Computed values

Crystal	Space group	Case	Functional	Remark	Result
sapphire (Al₂O₃)	-	Y–C defect pair (YAl–CO), charge -1, spin 1/2, about C1 symmetry, nucleus: O with 3 Al at 1.81 to 1.95 Å and 1 Y at 2.12 Å, 4.2 Å from the atom with the most spin	r2SCAN on HSE06 geometries	-	quadrupole coupling eQVzz/h of ¹⁷O 3.09 MHz; net spin on the atom (in its Voronoi cell) 0.017 electrons
reaction MoH2Cp2(g) + 2 SiH4(g) → MoSi2(s) + 10/3 CH3CCH(g) + 10/3 H2(g)	-	-	RPBE//rev-vdW-DF2	this method missed its lab check, putting depositions too far uphill	electronic reaction energy 2.04 eV; reaction free energy with each gas at 1 bar (200 °C) -0.76 eV; reaction free energy with each gas at 1 bar (300 °C) -1.33 eV; reaction free energy with each gas at 1 bar (400 °C) -1.90 eV
zincite (ZnO)	-	Niᵢ migration, path: the lowest for long-range travel within one plane, charge +2	HSE06	not checked against measurements	migration barrier 1.17 eV
amorphous InGaZnO_x (In/Ga/Zn molar ratio 5/1/6)	-	O atom (bonded to 3 In; 2.94 Å from the defect) at an O vacancy holding one H (charge +1; as H on metal; the missing O was bonded to 3 In and 1 Ga; nearest metals Ga at 1.7 Å, In at 2.4 Å, In at 2.4 Å, In at 2.8 Å and Zn at 3.5 Å)	HSE06 on r2SCAN geometries	such values missed their lab check; a learned potential made the glass	quadrupole coupling C_Q of ¹⁷O 6.16 MHz
m-HfO₂	-	Li–Mg defect pair (Liᵢ–Mg_Hf), charge 0, spin 1/2, about C1 symmetry, nucleus: O with 1 Li at 1.97 Å and 3 Hf at 2.08 to 2.25 Å, 2.63 Å from the atom with the most spin	HSE06	this charge is never the stable one	principal ¹⁷O hyperfine value (smallest in size) -2.55 MHz; principal ¹⁷O hyperfine value (middle in size) -2.77 MHz; principal ¹⁷O hyperfine value (largest in size) -32.1 MHz; core-polarization part of the isotropic ¹⁷O hyperfine coupling 8.09 MHz
indium gallium oxide (amorphous, 3 In per 1 Ga)	-	In atom (bonded to 6 O at 2.13 to 2.27 Å), sample 8, generated by quenching, no defect introduced	LAK on r2SCAN geometries	such values missed their lab check, which had only other elements; a learned potential made the glass	quadrupole coupling C_Q of ¹¹⁵In -144 MHz
TiAl	P4/mmm	free-standing [001] NW (diameter 1.27 nm), 4-atom-cell indexing, 32-atom period of composition Al₁₆Ti₁₆, T = 300 K, transport along the wire axis	r2SCAN	not checked against measurements; magnetic here, unlike the bulk, perhaps spuriously	ballistic conductance 5.01 G₀; ballistic conductance per cross-sectional area 0.307 ×10¹⁵ S/m²; ratio to the bulk's ballistic conductance per area 0.431; ratio to the bulk's conductivity (at the same constant relaxation time) 0.321; share of the ballistic conductance in the majority spin channel 53 %
α-cristobalite SiO2(101) with 4.9 single silanols per nm²	-	band of the antisymmetric Hf-Cl stretch of Cl bonded to Hf (one mode per cell) at the reacting site after the step Y-O-H* + HfCl4 → Y-O-HfCl3* + HCl (earlier: YCp3 binds at O-H and loses Cp as CpH, then H2O replaces the grafted group's Cp with OH, releasing CpH (twice)), 1.6 nm² cell	r2SCAN+rVV10	one OH had gained or lost an atom beforehand, which the equation doesn't show; the product may have lower forms; less sure, as it couples to atoms that were held	share of the named motion in the band 72 %